Simulation summary

* Co3Pd2Ru [P2_1/m, monoclinic]: PBEsol mean linear thermal expansion at 300 K in the full quasi-harmonic approximation by PBEsol 11.2 10⁻⁶/K, share of the positive part of the expansion at 300 K that modes with a negative Grüneisen parameter cancel, by PBEsol 0.00 %
* Ti6PdAu [Pm-3]: PBEsol mean linear thermal expansion at 300 K in the full quasi-harmonic approximation by PBEsol 9.9 10⁻⁶/K, share of the positive part of the expansion at 300 K that modes with a negative Grüneisen parameter cancel, by PBEsol 0.00 %